DFT results

Task: estimate the r²SCAN+U result for CuMn2O4 in I41/amd.
Answer: density 5.34 g/cm³, energy above competing phases 25 meV/atom and states at Fermi level 0.31 per eV per atom
In the lab, CuMn2O4 (Fd-3m) shows a density of 5270 kg/m³.

Q: What does r2SCAN give for orthorhombic K2NaOsO6 in #44?
A: The density is 4.45 g/cm³, the energy above competing phases is 45 meV/atom and the cohesive energy is 4.21 eV/atom.

Q: What does PBE give for orthorhombic LaIrIn2 in #63?
A: The density is 9.79 g/cm³, the energy above competing phases is -19 meV/atom, the cohesive energy is 4.62 eV/atom and the states at Fermi level is 0.53 per eV per atom.

Task: estimate the r2SCAN result for hexagonal ThAgSi in #194.
Answer: density 9.11 g/cm³, energy above competing phases 10 meV/atom, cohesive energy 4.97 eV/atom and states at Fermi level 0.94 per eV per atom

Task: estimate the r²SCAN+rVV10 result for hexagonal LiSr2Mg2N3 in #194.
Answer: density 3.98 g/cm³, energy above competing phases 35 meV/atom and cohesive energy 3.73 eV/atom

Q: What does r²SCAN+rVV10 give for Fr2Ac3SbPo4 in R-3m?
A: The density is 7.38 g/cm³ and the energy above competing phases is 4 meV/atom.

Task: estimate the r2SCAN result for orthorhombic Mg2MnPI3 in #25.
Answer: density 3.66 g/cm³ and cohesive energy 2.95 eV/atom

Task: estimate the r²SCAN+rVV10 result for hexagonal Na3SeS2 in #189.
Answer: density 2.54 g/cm³, energy above competing phases 18 meV/atom and cohesive energy 3.03 eV/atom

Task: estimate the r2SCAN result for tetragonal Cs2Ba(O2)2 in #122.
Answer: density 4.67 g/cm³ and cohesive energy 3.60 eV/atom

Task: estimate the r²SCAN+rVV10 result for orthorhombic Ca3AlP3 in #62.
Answer: density 2.53 g/cm³, energy above competing phases -30 meV/atom and cohesive energy 4.29 eV/atom

Task: estimate the PBE result for monoclinic Tl3BS3 in #11.
Answer: density 6.09 g/cm³, energy above competing phases -9 meV/atom and cohesive energy 3.49 eV/atom

Task: estimate the r2SCAN result for tetragonal Ti2In3 in #83.
Answer: density 7.41 g/cm³, cohesive energy 3.52 eV/atom and states at Fermi level 0.618 per eV per atom

Q: What does r²SCAN+U give for monoclinic Ni4MnO5 in #15?
A: The density is 6.48 g/cm³ and the energy above competing phases is 8 meV/atom.

Task: estimate the r2SCAN result for cubic SrPtB in #198.
Answer: density 8.74 g/cm³, cohesive energy 5.13 eV/atom and states at Fermi level 0.64 per eV per atom

Task: estimate the r²SCAN+rVV10 result for monoclinic NaCuMn2O6 in #8.
Answer: density 4.15 g/cm³, energy above competing phases 15 meV/atom and cohesive energy 4.66 eV/atom

Q: What does r2SCAN give for orthorhombic Li5CuS3 in #44?
A: The density is 2.41 g/cm³, the energy above competing phases is 13 meV/atom and the cohesive energy is 3.57 eV/atom.

Q: What does r²SCAN+rVV10 give for Rb4HgCl6 in Im-3m?
A: The density is 3.24 g/cm³, the energy above competing phases is 68 meV/atom and the cohesive energy is 2.94 eV/atom.

Q: What does PBE give for cubic Zr2PdZn in #225?
A: The density is 7.80 g/cm³, the energy above competing phases is 102 meV/atom, the cohesive energy is 4.67 eV/atom and the states at Fermi level is 1.44 per eV per atom.

Task: estimate the PBE result for orthorhombic Mn2NiAl in #51.
Answer: density 6.82 g/cm³, energy above competing phases 116 meV/atom, cohesive energy 4.21 eV/atom and states at Fermi level 1.12 per eV per atom

Task: estimate the r²SCAN+rVV10 result for orthorhombic PbCdOF2 in #63.
Answer: density 8.05 g/cm³, energy above competing phases 14 meV/atom and cohesive energy 3.88 eV/atom

Q: What does r2SCAN give for orthorhombic SrEuSiO4 in #63?
A: The density is 5.28 g/cm³, the energy above competing phases is 61 meV/atom and the cohesive energy is 6.06 eV/atom.

Q: What does r2SCAN give for rhombohedral RbLiY2Te4 in #166?
A: The density is 4.88 g/cm³, the energy above competing phases is 4 meV/atom and the cohesive energy is 4.05 eV/atom.

Q: What does r2SCAN give for triclinic Cs5MnO4 in #2?
A: The density is 4.66 g/cm³, the energy above competing phases is 43 meV/atom and the cohesive energy is 3.25 eV/atom.

Task: estimate the r²SCAN+rVV10 result for monoclinic Ba(OH)2·H2O in #6.
Answer: density 3.83 g/cm³
Experimentally, Ba(OH)2(H2O) (phase not stated) has a density of 3.743 g/cm³ (298 K).

Q: What does r²SCAN+U give for trigonal Rb3NiPd2F9 in #164?
A: The density is 5.14 g/cm³.

Task: estimate the PBE result for trigonal Nb9C8S2 in #164.
Answer: density 6.76 g/cm³, energy above competing phases 30 meV/atom, cohesive energy 7.57 eV/atom and states at Fermi level 0.38 per eV per atom

Q: What does vdW-DF3-opt2 give for rhombohedral Ag2SnBr6 in #148?
A: The density is 5.37 g/cm³ and the energy above competing phases is -24 meV/atom.

Q: What does r²SCAN+rVV10 give for PdBr2 in C2/c?
A: The density is 5.50 g/cm³, the energy above competing phases is 21 meV/atom and the cohesive energy is 2.85 eV/atom.
Experimentally, PdBr2 (P21/c) has a density of 5.17 g/cm³ (289 K) and a cohesive energy of 2.47 eV per atom (heats of formation).

Q: What does r²SCAN+U+rVV10 give for cubic Rb2NiMnBr6 in #225?
A: The density is 4.47 g/cm³ and the energy above competing phases is 35 meV/atom.

Task: estimate the PBE result for cubic ThB12 (thorium dodecaboride) in #225.
Answer: density 5.48 g/cm³, cohesive energy 6.51 eV/atom and states at Fermi level 0.13 per eV per atom

Q: What does r2SCAN give for cubic NaMn3Ti4O12 in #204?
A: The density is 4.60 g/cm³, the energy above competing phases is 30 meV/atom, the cohesive energy is 5.98 eV/atom and the states at Fermi level is 0.30 per eV per atom.

Task: estimate the r2SCAN result for tetragonal Ca5Ge3 in #140.
Answer: density 3.17 g/cm³, energy above competing phases 1 meV/atom, cohesive energy 3.49 eV/atom and states at Fermi level 0.20 per eV per atom
When it is measured, the density is 3.16 g/cm³ (Cr5B3 type, single crystal, X-ray density).